We ran PBEsol on HSE06 geometries on C on the B site (CB) in hexagonal BN (at the measured lattice, charge 0, spin 1/2, about C3v symmetry, nucleus: B with 3 N at 1.44 Å, 4.34 Å from the atom with the most spin, mean of 3 alike) and found that its isotropic component of the boron-11 hyperfine interaction is 0.17 MHz, its ¹¹B anisotropic hyperfine constant b (A∥ = a + 2b) is -0.52 MHz, its CQ(¹¹B) is 3.39 MHz and its spin density integrated over the atom's Voronoi cell is 0.010 electrons.